Simulation summary

NaAgSe in P4/nmm, No. 129 was studied in revPBE, where its lowest zone-centre optic mode frequency (negative when imaginary) equals 62.14 cm-1.

Mg₄GeSnO₈ in P2/m, No. 10 was studied in DFT (PBEsol), where its lowest zone-centre optic mode frequency (negative when imaginary) equals 123.8 cm-1, its average electronic part of the relative permittivity equals 3.549 and its directionally averaged long-wavelength refractive index equals 1.884.

PdCoSi4 in P4/mmm (+2.25% biaxial strain in the (001) plane) was studied in PET-OMAD-S (machine-learned potential), where its lowest zone-centre optic mode frequency (negative when imaginary) equals 141.0 cm-1.

Within PET-MAD-S 1.6 (machine-learned potential), Sc₃YAlN₅ in R3m, No. 160 is found to have a lowest zone-centre optic mode frequency (negative when imaginary) of 118.7 cm-1.

Within SevenNet-l3i5 (machine-learned potential), MgMn2Te3 in P-3m1 is found to have a lowest zone-centre optic mode frequency (negative when imaginary) of 25.90 cm-1.

Within SevenNet-l3i5+D3(BJ) (machine-learned potential), hexagonal CdTe in P6₃mc, No. 186 ((0001) plane strained biaxially by -0.8%) is found to have a lowest zone-centre optic mode frequency (negative when imaginary) of 21.78 cm-1.

Within MACE-MPA-0 (machine-learned potential), Sn4ZrGe5 in R3m is found to have a lowest zone-centre optic mode frequency (negative when imaginary) of 17.85 cm-1.

CdI2-type MgI₂ (shear strain of +2.25% between the [11̄00] and [112̄0] directions) was studied in PBE+D3(BJ), where its lowest zone-centre optic mode frequency (negative when imaginary) equals 65.76 cm-1, its average electronic part of the relative permittivity equals 4.367 and its directionally averaged long-wavelength refractive index equals 2.090.

A 2D form of WO₂ was studied in PET-OMAD-S (machine-learned potential), where its lowest zone-centre optic mode frequency (negative when imaginary) equals 447.8 cm-1.

Within PBE+D3(BJ), beta-H₂CdO₂ is found to have a lowest zone-centre optic mode frequency (negative when imaginary) of 231.8 cm-1, an average electronic part of the relative permittivity of 3.532, a directionally averaged long-wavelength refractive index of 1.879 and a birefringence Δn (ne − no) of -0.206. When it is measured, the refractive index is 1.802 (at 589 nm, middle principal value).

Within DFT (PBE), LaAg₂Al₃ in P6/mmm, No. 191 is found to have a lowest zone-centre optic mode frequency (negative when imaginary) of 84.58 cm-1.

ZrGa₃ in Pm3̄m, No. 221 was studied in r2SCAN meta-GGA (remark: doubtful), where its lowest zone-centre optic mode frequency (negative when imaginary) equals 98.94 cm-1.